Q: What does ωB97M-V/C-PCM//B3LYP-D4 give for the aqueous cleavage of the Si-O bond of Si(CH2NH2)(OH)2-OSiH3 (a cluster model of a low-k film or a silane's monolayer) by H3PO4 (3 further explicit waters, etchant at 1 mol/L, associative path) (remark: this method missed its lab check)?
A: The effective activation Gibbs energy at 25 °C (maximum rise above the lowest preceding minimum, reactants included) is 51.6 kJ/mol and the log10(k_Eyring/s⁻¹) per bond at 25 °C with 1 mol/L etchant is 3.8.

Task: estimate the PBE0-D3(BJ)/SMD//B3LYP-D4 result for acidic Si–O hydrolysis (cluster: Si(CH3)(OH)2-OSiH3, model for: low-k SiCOH, etchant: aq. H3O⁺) (4 additional explicit water molecules, 1 M etchant, associative mechanism) (remark: this method missed its lab check; probably too high, as the hydronium must stay beside the bond).
Answer: effective activation Gibbs energy at 25 °C (maximum rise above the lowest preceding minimum, reactants included) 82.1 kJ/mol and log10(k_Eyring/s⁻¹) per bond at 25 °C with 1 mol/L etchant -1.6

Q: What does DLPNO-CCSD(T)/CBS//B3LYP-D4 plus ωB97M-V/SMD solvation give for the wet-etch reaction in which aqueous HF2⁻ breaks the Si-Si bond of silicon modeled as a SiH(SiH3)2-SiH3 cluster (without additional explicit water molecules, etchant 1 mol L⁻¹, associative route other than the lowest path found) (remark: this method missed its lab check; with so few waters the barrier may be far off)?
A: The effective activation Gibbs energy at 25 °C (maximum rise above the lowest preceding minimum, reactants included) is 98.0 kJ/mol.

Task: estimate the PBE0-D3(BJ)/SMD//B3LYP-D4 result for the aqueous cleavage of the Si-H bond of Si-H at a corner of a ten-atom cage cut from silicon and capped with H, as on a (111) face (a cluster model of silicon) by NH2O⁻ (3 additional explicit waters, etchant concentration 1 mol/L, associative mechanism, alternative to the lowest-energy path located) (remark: this method missed its lab check).
Answer: effective activation Gibbs energy at 25 °C (maximum rise above the lowest preceding minimum, reactants included) 109.8 kJ/mol

Task: estimate the ωB97M-V/C-PCM//B3LYP-D4 result for the acid hydrolysis of the Si–Si bond in the silicon cluster model SiH2(OH)-SiH3 by H3O⁺ in aqueous solution (extra explicit H2O: 3, etchant: 1 mol/L, pathway: direct, no adduct) (remark: this method missed its lab check; probably too high, as the hydronium must stay beside the bond).
Answer: effective activation Gibbs energy at 25 °C (maximum rise above the lowest preceding minimum, reactants included) 170.6 kJ/mol and log10(k_Eyring/s⁻¹) per bond at 25 °C with 1 mol/L etchant -17.1

Task: estimate the ωB97M-V/SMD//B3LYP-D4 result for the aqueous cleavage of the Zn-O bond of Zn(OH)(H2O)2-OGa(OH)2(H2O) (a cluster model of an oxide of In, Ga, Zn or Sn, such as IGZO or ITO) by HF with H3O⁺ (3 more waters included explicitly, 1 mol dm⁻³ etchant with its components already associated, metal first takes up the new ligand) (remark: this method missed its lab check; the metal has fewer neighbors than in many solids, so may react far more easily than its film; the metal may hold too few waters; ωB97M-V's barriers on metals are below measured ones; forms with a further bridge, which can be much lower, were left out).
Answer: effective activation Gibbs energy at 25 °C (maximum rise above the lowest preceding minimum, reactants included) 31.1 kJ/mol and base-10 logarithm of the per-bond Eyring rate in s⁻¹ at 25 °C and a pre-associated etchant concentration of 1 mol L⁻¹ 7.3

Task: estimate the ωB97M-V/SMD//B3LYP-D4 result for Ge(OH)3–OGe(OH)3 + H2O (aqueous Ge–O cleavage, GeO2 cluster model) (1 further explicit water, in pure water, an alternative to the lowest path found, associative path) (remark: this method missed its lab check).
Answer: effective activation Gibbs energy at 25 °C (maximum rise above the lowest preceding minimum, reactants included) 72.4 kJ/mol

Task: estimate the LC-ωPBE-D3(BJ)/SMD//B3LYP-D4 result for aqueous-phase oxidation of the Ge-H bond in the GeH2(GeH3)-H cluster model of Ge by the ClO⁻ anion (one-step oxidation, [etchant] = 1 M, 3 extra explicit H2O) (remark: this method missed its lab check; B3LYP-D4 and ωB97M-V disagree, so the saddle may be misplaced; only the oxidant's O transfer was searched, and its Cl transfer may be much faster; ωB97M-V's barriers for Ge and SiGe are far above those from measured etch rates).
Answer: effective activation Gibbs energy at 25 °C (maximum rise above the lowest preceding minimum, reactants included) 158.6 kJ/mol and log10(k_Eyring/s⁻¹) per bond at 25 °C with 1 mol/L etchant -15.0

Q: What does r2SCAN-D4/SMD//B3LYP-D4 give for the SiF-Si bond at a vertex of a ten-atom silicon cage with H caps, as on Si(111), under oxidation by HO2⁻ in water (multistep oxidation in 1 M etchant with 3 extra explicit solvent waters) (remark: this method missed its lab check)?
A: The overall free-energy barrier ΔG‡ (25 °C, largest climb from the reactants or any earlier minimum, even an off-pathway one) is 55.2 kJ/mol and the log10(k_Eyring/s⁻¹) per bond at 25 °C with 1 mol/L etchant is 3.1.

Q: What does LC-ωPBE-D3(BJ)/SMD//B3LYP-D4 give for the Si-Si bond of Si(OH)F-Si on an edge of an H-terminated ten-atom silicon cluster (a (100) surface model), oxidized by H2O2 in the presence of HF in water (3 extra explicit H2O, preassociated etchant at 1 mol/L, multistep oxidation) (remark: this method missed its lab check)?
A: The effective activation Gibbs energy at 25 °C (maximum rise above the lowest preceding minimum, reactants included) is 75.4 kJ/mol and the base-10 logarithm of the per-bond Eyring rate in s⁻¹ at 25 °C and a pre-associated etchant concentration of 1 mol L⁻¹ is -0.4.

Task: estimate the r2SCAN-D4/SMD//B3LYP-D4 result for the breaking of the germanium–germanium bond in GeH(OH)2-GeH3 (a molecular model of germanium) by the HF2⁻ anion with the NH4⁺ cation in water (3 extra explicit H2O, [preassociated etchant] = 1 M, associative mechanism) (remark: this method missed its lab check; ωB97M-V's barriers for Ge and SiGe are far above those from measured etch rates).
Answer: effective activation Gibbs energy at 25 °C (maximum rise above the lowest preceding minimum, reactants included) 127.5 kJ/mol and base-10 logarithm of the per-bond Eyring rate in s⁻¹ at 25 °C and a pre-associated etchant concentration of 1 mol L⁻¹ -9.5

Q: What does ωB97M-V/C-PCM//B3LYP-D4 give for the aqueous cleavage of the Hf-N bond of HfF3-NH2 (a cluster model of the oxidised surface of a nitride of Hf) by H2O2 (keeping its O-O bond) (3 further explicit waters, etchant at 1 mol/L, a path on which the metal first binds the new group) (remark: this method missed its lab check; the metal has fewer neighbors than in many solids, so may react far more easily than its film; the metal may hold too few waters; ωB97M-V's barriers on metals are below measured ones)?
A: The effective activation Gibbs energy at 25 °C (maximum rise above the lowest preceding minimum, reactants included) is 43.2 kJ/mol and the log10(k_Eyring/s⁻¹) per bond at 25 °C with 1 mol/L etchant is 5.2.

Q: What does ωB97M-V/SMD//B3LYP-D4 give for the Si-O bond-breaking step in wet etching of Ti silicate by aqueous OH⁻ (cluster model SiF3-OTi(OH)3) (3 additional explicit waters, etchant concentration 1 mol/L, associative mechanism, alternative to the lowest-energy path located) (remark: this method missed its lab check; the metal has fewer neighbors than in many solids, so may react far more easily than its film; the metal may hold too few waters; forms with a further bridge, which can be much lower, were left out)?
A: The effective activation Gibbs energy at 25 °C (maximum rise above the lowest preceding minimum, reactants included) is 52.1 kJ/mol.

Q: What does r2SCAN-D4/SMD//B3LYP-D4 give for the wet-etch step in which HF cleaves the Si-O bond of Si(C6H5)(OH)2-OSiH3, a cluster representing a low-κ film or a silane monolayer, in aqueous solution (3 additional explicit water molecules, 1 M etchant, associative mechanism) (remark: this method missed its lab check)?
A: The effective activation Gibbs energy at 25 °C (maximum rise above the lowest preceding minimum, reactants included) is 47.3 kJ/mol and the log10(k_Eyring/s⁻¹) per bond at 25 °C with 1 mol/L etchant is 4.5.

Task: estimate the LC-ωPBE-D3(BJ)/SMD//B3LYP-D4 result for NH3-assisted hydrolysis of the Si–O bond in Si(CH3)2(OH)-OSi(OH)3 (a low-k organosilicate cluster model) in aqueous solution (3 additional explicit water molecules, 1 M etchant, associative mechanism) (remark: this method missed its lab check).
Answer: effective activation Gibbs energy at 25 °C (maximum rise above the lowest preceding minimum, reactants included) 90.8 kJ/mol and log10(k_Eyring/s⁻¹) per bond at 25 °C with 1 mol/L etchant -3.1